Calculated properties

## isolated neutral Mn–Ba atom pair, lowest-energy state found, with respect to the isolated atoms
scalar-relativistic MP2 results
remark: not checked against measurements
interaction energy (0.9 Å apart): 247.9 eV
interaction energy (1 Å apart): 152.0 eV
interaction energy (1.1 Å apart): 95.88 eV
interaction energy (1.2 Å apart): 61.44 eV
interaction energy (1.3 Å apart): 38.30 eV
interaction energy (1.8 Å apart): 4.484 eV

## gas-phase reaction Ge(NEt2)2 → GeH(NEt2) + EtN=CHMe
CCSD(T)//PBE0-D3(BJ) results
remark: not checked against measurements
reaction enthalpy at 298 K: 112.5 kJ/mol

## conversion of adsorbed AlH(CH3)2F and adsorbed RhF5 into adsorbed Al(CH3)2F and adsorbed RhHF5 on Al/Rh-terminated RhAl(110)
RPBE//rev-vdW-DF2 results
remark: a pose with a barely broken bond is lower; only an estimate, as no saddle converged; further bonds break past the saddle; the top lies below the separated reactants or products
activation barrier from the separately adsorbed reactants: 1.02 eV

## the gas-phase dissociation NiBr(NH2) → Ni(NH2) + Br
PBE0-D3(BJ)//ωB97X-D3(BJ) results
remark: not checked against measurements
bond dissociation energy at 0 K: 3.73 eV

## Zn-O cleavage step in wet etching of In, Ga, Zn or Sn oxide (e.g. IGZO or ITO) with aqueous HF (cluster model Zn(OH)(H2O)2-OGa(OH)2(H2O)), pathway with the entering group first bound to the metal, at 1 M etchant with 3 more explicit waters
r2SCAN-D4/SMD//B3LYP-D4 results
remark: this method missed its lab check; includes the metal's uptake of water; the metal may hold too few waters; forms with a further bridge, which can be much lower, were left out
Gibbs energy of the reactant complex relative to the separated reactants (25 °C): -31.7 kJ/mol
Gibbs energy of the first transition state relative to the separated reactants (Zn-F forms, 25 °C): -19.1 kJ/mol
Gibbs energy of the intermediate relative to the separated reactants (with the bond whole and a new group other than water on the metal, 25 °C): -37.2 kJ/mol
Gibbs energy of the second transition state relative to the separated reactants (Zn-O breaks, 25 °C): -13.4 kJ/mol
Gibbs energy of the product complex relative to the separated reactants (25 °C): -32.8 kJ/mol

## amorphous TiO2 film surface with an areal OH density of 4.1/nm², reaction O-H* + RuCpEt(CO)2 → O-RuEt(CO)2* + CpH (RuCpEt(CO)2 = dicarbonyl(cyclopentadienyl)(ethyl)ruthenium), 1.46 nm² surface unit cell
HSE06-D3(BJ)//r2SCAN+rVV10 results
remark: r2SCAN+rVV10 missed its lab check on barriers; a higher saddle may lie on the way; one patch of a glass that a learned potential made
activation barrier (from the adsorbed state): 1.45 eV
transition-state energy (relative to the separated reactants): 0.27 eV

## ligand-loss step Al(CH3CH(CH2)CH3)3I(ad) → Al(CH3CH(CH2)CH3)2I(ad) + CH3CH(CH2)CH3(ad) on the Al-terminated Al3Ta(110) slab
harmonic transition-state theory on r2SCAN+rVV10//rev-vdW-DF2 results
remark: the same calculation in rev-vdW-DF2 missed its lab check on barriers; only an estimate, as no saddle converged
log10 of the forward rate constant in s⁻¹ (200 °C): 5.3
log10 of the forward rate constant in s⁻¹ (300 °C): 6.4
log10 of the forward rate constant in s⁻¹ (400 °C): 7.2
log10 of the backward rate constant in s⁻¹ (300 °C, per site at unit coverages): 2.4

## HN(CH3)2 adsorbed on the Ru (10-11) facet
optB88-vdW//rev-vdW-DF2 results
remark: the same calculation in rev-vdW-DF2 missed its lab check on binding energies
harmonic free energy of adsorption at 10 Pa (200 °C): -0.26 eV
harmonic free energy of adsorption at 10 Pa (300 °C): -0.01 eV
harmonic free energy of adsorption at 10 Pa (400 °C): 0.23 eV

## N at the coincidence-site interface formed by Ru(0001) and 3C-SiC(111) with Si termination, area per solute 0.76 nm², supercell with 4:3 surface cells, rotation angle 30°, in-plane strains in SiC of 1.4% and 1.4%
r2SCAN results
remark: this method missed its lab check; an idealized interface, with no sites tried inside the SiC
Rice-Wang change in the work of separation per solute atom (negative if embrittling) (solute on the Ru fracture surface): -1.18 eV
change in the work of separation per area (solute on the Ru fracture surface): -0.25 J/m²

## the gas-phase dissociation HfCp2(OMe) → HfCp2 + OCH3
r2SCAN-D4//ωB97X-D3(BJ) results
remark: not checked against measurements; a ground state's spin is unsure
bond dissociation energy at 0 K: 4.87 eV

## amorphous InGaZnO4 with a low mass density of 5.24 g cm⁻³, In atom (bonded to 6 O; 3.51 Å from the defect) at interstitial H (charge +1; as a hydroxyl; nearest metals Ga at 2.3 Å, Zn at 2.6 Å, Zn at 2.8 Å, Ga at 3.3 Å and In at 3.5 Å)
HSE06 on r2SCAN geometries results
remark: such values missed their lab check, which had only other elements; a learned potential made the glass
quadrupole coupling C_Q of ¹¹⁵In: 249 MHz

## O-atom loss on electron ionization of gaseous GeO(OH)2 (products: Ge(OH)2⁺ + O + 2 e⁻)
ωB97M-V//ωB97X-D3(BJ) results
remark: not checked against measurements
thermochemical threshold energy at 0 K: 13.04 eV

## amorphous InGaZnO_x (In/Ga/Zn molar ratio 1/1/2), In atom (bonded to 4 O and 1 H; to 5 O without the defect; 2.07 Å from the defect) at an O vacancy holding one H (charge +1; as H on metal; the missing O was bonded to 1 In, 1 Ga and 1 Zn; nearest metals Ga at 1.6 Å, In at 2.1 Å, Zn at 2.4 Å, Zn at 3.2 Å and Zn at 3.3 Å)
HSE06 on r2SCAN geometries results
remark: such values missed their lab check, which had only other elements; a learned potential made the glass
quadrupole coupling C_Q of ¹¹⁵In: 325 MHz

## m-hafnium oxide, O vacancy, lowest-energy structure taken separately for each charge
r2SCAN results
remark: not checked against measurements
relaxation volume (charge 0): -1.5 Å³
slope of the formation energy with tensile biaxial strain in the (001) plane (charge 0): 3 meV/%
slope of the formation energy with tensile strain under uniaxial stress along [100] (charge 0): 3 meV/%

## the gas-phase reaction Zr(NHEt)(NMe2)3 → ZrH(NMe2)3 + HN=CHMe
r2SCAN-D4//PBE0-D3(BJ) results
remark: not checked against measurements
reaction enthalpy at 298 K: 181.6 kJ/mol

## gaseous RuO3F, name: fluorotrioxoruthenium
CCSD(T)//ωB97X-D3(BJ) results
remark: not checked against measurements
vertical electron affinity: 2.74 eV
adiabatic electron affinity: 3.35 eV

## TaC (Fm-3m), interstitial Ge
optB86b-vdW on r2SCAN geometries results
remark: not checked against measurements; it pushes an atom of C off its site
solution energy (against bulk Ge): 8.97 eV

## gaseous AlH2(NHtBu), name: (tert-butylamido)dihydridoaluminium
r2SCAN-D4//ωB97X-D3(BJ) results
remark: not checked against measurements
adiabatic ionization energy: 8.11 eV

## Ga3≡N• dangling bond near the Si3N4/polar GaN interfaces, interface 2: N-face GaN(000-1)/Si3N4, depth into GaN: 1.0 Å, Fermi level: GaN VBM, reference: H2 molecule
HISS results
remark: one site in one model; the defect moves or rebonds away from this site; not checked against measurements
formation energy from the H-passivated site (charge +1): 0.04 eV
formation energy from the H-passivated site (charge -1): 3.40 eV

## a rearranged form of amorphous Si3N4 with F and NH, after replacing 2.6 N per nm² by 3 F each, 1.16 nm² cell
r2SCAN+rVV10 results
remark: a rebuilt layer, which a real surface needn't reach; one patch of a glass that a learned potential made
shift of the vacuum level from the unmodified surface (against the potential deep in the slab): 0.42 eV

## Si(110), with one H on each top Si atom, etch step (*Si)(*SiH)2SiH + HBr(g) → (*SiH)2SiHBr + *SiH (HBr breaking the Si-Si back bond), 1.25 nm² cell
transition-state theory on r2SCAN+rVV10 results
remark: this method missed its lab check on barriers
log10 of the rate of crossing the barrier in s⁻¹ (from the gas at 1 Torr, per free site, 25 °C): -29.7
log10 of the rate of crossing the barrier in s⁻¹ (from the gas at 1 Torr, per free site, 250 °C): -15.7
log10 of the rate of crossing the barrier in s⁻¹ (from the gas at 1 Torr, per free site, 600 °C): -8.1
log10 of the rate constant of crossing the barrier in s⁻¹ (from the adsorbed state, 25 °C): -22.6

## amorphous InGaZnO_x (In/Ga/Zn molar ratio 2/1/1), O atom (bonded to 1 In, 1 Ga and 1 Zn; 3.02 Å from the defect) at an O vacancy holding one H (charge +1; as H on metal; the missing O was bonded to 1 In, 1 Ga and 1 Zn; nearest metals Ga at 1.7 Å, Zn at 2.1 Å, In at 2.1 Å, In at 3.6 Å and In at 3.8 Å)
LAK on r2SCAN geometries results
remark: such values missed their lab check; a learned potential made the glass
quadrupole coupling C_Q of ¹⁷O: 5.57 MHz

## a shorted capacitor of polar (Pca21) Hf0.5Zr0.5O2 (001) between Mo(110) electrodes, 8 cation planes thick, ordered alloy, bcc Mo strained to fit the film, abrupt single-domain model, polarization counted from cubic fluorite, with 1/2 O removed and 1/2 F added for each outermost cation at its top interface
RPBE on r2SCAN+rVV10 geometries results
remark: not checked against measurements; such voltages were far off in lab checks, mostly with the wrong sign
built-in voltage (top electron barrier minus bottom, at zero displacement field): -0.01 V

## clean (0001)-oriented α-Al2O3 surface, F atom (bonded to C; F-C 1.38 Å; one of 2 alike) of intact adsorbed hexafluorobutadiene, θ = 0.73 nm⁻²
r2SCAN+rVV10 results
height above the adsorbate-free surface's top heavy atom: 3.4 Å

## a free-standing (001) film of 12 cation layers cut from polar orthorhombic (Pca21) ZrO2, polar axis c, with 2 H2O taken up on each face and 1 × (H⁺ taken off on the positive face and H⁺ added on the negative face) per 27 Å² cell
LDA on r2SCAN+rVV10 geometries results
remark: not checked against measurements; sensitive to the arrangement of H
vacuum level at the polarization's positive face minus that at its negative face: 0.80 eV

## the reaction SiHF3* → SiF3* + H* on Si-terminated MnP-type RhSi(011) (axes b < a < c)
harmonic transition-state theory on optB88-vdW//rev-vdW-DF2 results
remark: the same calculation in rev-vdW-DF2 missed its lab check on barriers; the saddle is mainly another motion than the bond's breaking
log10 of the forward rate constant in s⁻¹ (200 °C): 11.1
log10 of the forward rate constant in s⁻¹ (300 °C): 11.2
log10 of the forward rate constant in s⁻¹ (400 °C): 11.2
log10 of the backward rate constant in s⁻¹ (300 °C, per site at unit coverages): 4.2
log10 of the reaction probability per collision from the gas (300 °C): -1.4

## H-terminated Si0.5Ge0.5(001)-(2×1), pseudomorphically strained to Si (−2.0%), reaction SiCl2(g) + H* → SiHCl2* (insertion in a surface bond) at a surface Si atom, surface cell area 2.36 nm²
ωB97M-V//r2SCAN+rVV10 results
remark: not checked against measurements; one random arrangement of the alloy
activation barrier (from the adsorbed state): 0.86 eV
transition-state energy (relative to the separated reactants): 0.29 eV
reverse barrier: 2.09 eV
overall barrier (largest rise from any state to a later one): 0.86 eV

## C2H2 adsorbed on Ir(111), with a quarter layer of O in fcc hollows (2×2), coverage 0.98 per nm², intact
RPBE results
remark: a bond of the surface opens
shortest bond from adsorbate C to surface O: 1.27 Å

## CH3CH(CH3)NC(CH3)N(a) → CH3CH(CH2)NC(CH3)N(a) + H(a) on CoAl(110)-Al/Co
harmonic transition-state theory on r2SCAN+rVV10//rev-vdW-DF2 results
remark: the same calculation in rev-vdW-DF2 missed its lab check on barriers; the energy of spin polarization is rev-vdW-DF2's; the slab's lower magnetic state isn't used
log10 of the forward rate constant in s⁻¹ (200 °C): 10.0
log10 of the forward rate constant in s⁻¹ (300 °C): 10.3
log10 of the forward rate constant in s⁻¹ (400 °C): 10.5
log10 of the backward rate constant in s⁻¹ (300 °C, per site at unit coverages): 2.4

## gaseous Si(O)MeF, name: fluoro(methyl)oxosilicon
ωB97X-D3(BJ) results
Si-O distance: 1.508 Å
Si-C distance: 1.841 Å
Si-F distance: 1.588 Å
C-Si-F angle: 107 degrees
C-Si-O angle: 129 degrees
F-Si-O angle: 124 degrees

## planar-constrained hexagonal h-AlN with 16.7% of the cations replaced by Mg and 8.33% by Ta, in-plane lattice fixed to that of wurtzite (0001) at -3% biaxial strain, one Al36Mg8Ta4N48 special quasirandom structure
PBEsol results
remark: not checked against measurements
energy relative to the wurtzite film: 526.0 meV per formula unit

## Al(CH3CH(CH2)CH3)F(ad) dissociation to Al(CH3CH(CH2)CH3)(ad) + F(ad) over IrAl(110) (Al/Ir termination)
optB88-vdW//rev-vdW-DF2 results
remark: this method puts whole depositions too far uphill
reaction energy (each species adsorbed separately): 0.83 eV